Simulation summary

[r2SCAN+rVV10] Ag2BeSiS4 [I-4]: cell volume per atom = 18.9 Å³/atom
[HSE] Y7Mn8SbTe8O48 [P-1]: heat of formation = -1.97 eV atom⁻¹
[r²SCAN] LaNi2Ga3 [P6/mmm], (11-21) slab, non-spin-polarized: workfunction = 3.75 eV
[HSE] BeZnSi2As4 [I-4]: computed bandgap = 1.74 eV
[r²SCAN] La2Ni [C2/m]: heat of formation = -0.19 eV atom⁻¹
[r²SCAN] cubic SrVO3 [Pm-3m]: computed bandgap = 0.00 eV
[r2SCAN+rVV10] Tl3TaSe2S2 [P-421m]: m*_DOS,e = 2.73 m_e, hole DOS mass = 3.85 m_e, minimum interband spacing to the next-higher band over near-edge electron states = 0.00 eV, effective electron mass mn* in the direction of lowest mass = 0.85 m_e, electron effective mass in the heaviest direction = 1.16 m_e, abs(Ec↑ − Ec↓) = 0.00 eV
[r²SCAN] Pd3Sn4 [C2/m]: net spin moment = 0.00 Bohr magnetons per atom
[r²SCAN] Mn3Sn [Pm-3m]: computed bandgap = 0.00 eV [measured: Mn3Sn (P63/mmc): band gap = 0 eV (a metal, no gap)]
[r²SCAN] La3GaSi3 [Imm2] (remark: the magnetic order is undecided): maximum on-site magnetic moment = 0.16 μ_B, Js = 0.07 T, magnitude of the spin polarisation P at the Fermi energy = 6 %, FM stabilisation energy against the most favourable competing order = 2 meV per magnetic atom
[r²SCAN] CaAu6Bi2 [P3m1]: heat of formation = -0.28 eV atom⁻¹
[r²SCAN] 3C-SiC: D_calc = 3.22 g/cm3, formation energy ΔEcp relative to the most competing phases = -299 meV/atom, atomization energy per atom = 6.44 eV atom⁻¹ [measured: density = 3.211 g/cm³ (3C), cohesive energy = 6.34 eV per atom (β (cubic))]